Computed values

Within r2SCAN+rVV10, PtTb7I12 (space group R-3) is found to have a formation energy of -1.52 eV per atom.

Within r2SCAN+rVV10, DyI2Cl (space group C2/m) is found to have a formation energy of -1.96 eV per atom.

BiCdO2F (space group P21/m) was studied in r2SCAN+rVV10, where its formation energy equals -1.69 eV per atom.

In$_5$Sr$_3$ (space group Cmcm) was studied in r2SCAN, where its formation energy equals -0.60 eV per atom.

Within r2SCAN, K3LuSi3O9 (space group Pmn21) is found to have a formation energy of -2.95 eV per atom.

CoCaAs$_2$O$_7$ (space group P2$_1$/c) was studied in r2SCAN+U, where its formation energy equals -1.90 eV per atom.

CuPd$_2$Sr$_3$ (space group Pnma) was studied in r2SCAN, where its formation energy equals -0.43 eV per atom.

Within r2SCAN+rVV10, InCuSiTe$_4$ (space group I$\bar{4}$) is found to have a formation energy of -0.22 eV per atom.

GaCa$_3$N$_3$ (space group Cmce) was studied in r2SCAN, where its formation energy equals -0.90 eV per atom.

Within r2SCAN, Pu$_2$SeF$_4$ (space group R$\bar{3}$m) is found to have a formation energy of -3.66 eV per atom.

Within r2SCAN+rVV10, EuTl$_2$P$_2$S$_7$ (space group P$\bar{1}$) is found to have a formation energy of -0.80 eV per atom.

Pd$_2$RuHf$_3$ (space group P4/mmm) was studied in r2SCAN, where its formation energy equals -0.69 eV per atom.

Within r2SCAN, Cu$_3$PtLa$_2$Ge$_4$ (space group P$\bar{4}$m2) is found to have a formation energy of -0.67 eV per atom.

CrMnRbSe$_3$ (space group P2$_1$/m) was studied in r2SCAN+rVV10, where its formation energy equals -1.07 eV per atom.

Within r2SCAN+U+rVV10, NiPbCs$_2$Cl$_6$ (space group Fm$\bar{3}$m) is found to have a formation energy of -1.67 eV per atom.

RhPtGa2 (space group P4/mmm) was studied in r2SCAN, where its formation energy equals -0.63 eV per atom.